DFT results

With r2SCAN+rVV10, we obtain for amorphous Ge47Se30Te23 (remark: a learned potential made the glass) an electronic dielectric constant of 14.1 and a static dielectric constant of 27.0. With r2SCAN+rVV10, we obtain for melt-quenched amorphous Zn₁₇.₂Ga₁₁.₉Ge₁₁.₉O₅₈.₉ (remark: a learned potential made the glass) an electronic dielectric constant of 3.58 and a static dielectric constant of 11.4.